Calculated properties

We ran r2SCAN+rVV10 on BiSbI2 in C2/m, No. 12 and found that its volume per atom is 40 A^3/atom.
When Sc2Ru2Rh4C in I4/mmm, No. 139 is calculated with r2SCAN, for the best-conducting or the mean polarisation, the lowest plasmon energy for the electric field along the most conductive direction or averaged over directions is 10.05 eV.
When NaScTi2O6 in Pmn2_1, No. 31 is calculated with DFT-HSE06, the volume per atom is 10 A^3/atom.
When Zr4CON2 in Pmmm, No. 47 is calculated with DFT-PBE, the net magnetization is 0.0 μB per atom.